Within PBEsol, MoNi3Cu4 (P-4m2) is found to have a lowest q = 0 optical phonon frequency ν_opt (minus sign if imaginary) of 123.2 cm⁻¹.